RPA@r²SCAN run on Hf2RuRh in P4/mmm, #123, 1 + 1 superlattice (remark: doubtful: it includes the strain energy of another functional's geometry) finished: formation energy = -0.82 eV atom⁻¹
RPA@r²SCAN run on WPtPd in Imm2, #44 finished: formation energy = -0.25 eV atom⁻¹